crystal	system	theory	remark	formation energy for a defect charge of +1 [eV]	formation energy for a defect charge of 0 [eV]
oxygen vacancy near the a-HfO2/a-In3GaZn2O8 interface	site with 1 Hf and 3 In neighbors in amorphous In3GaZn2O8, 0.7 Å away from interface 2, electron chemical potential at the a-In3GaZn2O8 VBM, with respect to O2 molecules	HSE06 hybrid DFT	one site in one model; not checked against measurements	1.50	3.60